Simulation summary

LaPPd(11-20) (space group P63/mmc, #194), thickness t = 8.5 Å
functional: DFT-r2SCAN
CBM depth below vacuum: 3.05 eV

MgO2 (space group Pa-3), (110) surface, 5.1 Å film
functional: r2SCAN+D3(BJ)-ATM
CBM depth below vacuum: 2.37 eV